Computed values

## WGeSi (I4mm, #107)
revTPSS results
near-Fermi-level density of states (DOS, window half-width ≈ 0.4 eV): 0.184 states/eV per atom

## IrPt2Ni5Si4 (P3m1, #156)
AM05 results
near-Fermi-level density of states (DOS, window half-width ≈ 0.4 eV): 0.467 states/eV per atom

## V6FeNi (Pm-3, #200), manganese replacing iron (Mn_Fe), 1 in 4
revTPSS results
near-Fermi-level density of states (DOS, window half-width ≈ 0.4 eV): 1.004 states/eV per atom

## Hf2Ti3CN4 (R3m, #160), boron replacing nitrogen (B_N) (site 3 of 4), 25% B
revPBE results
remark: doubtful: the average over energy may be far from the value at the Fermi level itself, and can even change the other way
near-Fermi-level density of states (DOS, window half-width ≈ 0.4 eV): 0.365 states/eV per atom

## Co5O8 (F-43m, #216), zinc replacing cobalt (Zn_Co) (4-fold site), 1 in 10
r2SCAN results
remark: doubtful
near-Fermi-level density of states (DOS, window half-width ≈ 0.4 eV): 0.610 states/eV per atom

## P4S3Se3 (Cm), neutral S vacancy (3-fold site), 30-atom cell
PBE+D3(BJ) results
near-Fermi-level density of states (DOS, window half-width ≈ 0.4 eV): 0.217 states/eV per atom

## Co3PdGeSi3 (R3, #146), aluminum replacing cobalt (Al_Co), 16.7% Al
PBEsol results
remark: doubtful: the average over energy may be far from the value at the Fermi level itself, and can even change the other way
near-Fermi-level density of states (DOS, window half-width ≈ 0.4 eV): 0.429 states/eV per atom

## In2BP2As (I-4m2, #119), neutral indium-on-arsenic antisite (In_As), 30-atom cell
PBEsol results
remark: doubtful
near-Fermi-level density of states (DOS, window half-width ≈ 0.4 eV): 0.233 states/eV per atom